DFT results

Sc4HfCu [#123] (constrained to the Sc4HfAg lattice) was studied in GGA-PBEsol, where its phonon-induced electrical resistivity parallel to the basal plane at 300 K equals 76.45 micro-ohm cm, its ρph(300 K) along c equals 188.8 micro-ohm cm, its electron-phonon coupling strength λ equals 0.727 and its mean free path le of conduction electrons at 300 K equals 1.942 nm.

CaHf2Ir2 [#139] (constrained to the CaNb2Ir2 lattice) was studied in GGA-PBEsol, where its phonon-induced electrical resistivity parallel to the basal plane at 300 K equals 38.26 micro-ohm cm, its ρph(300 K) along c equals 25.58 micro-ohm cm, its electron-phonon coupling strength λ equals 0.428 and its mean free path le of conduction electrons at 300 K equals 5.238 nm.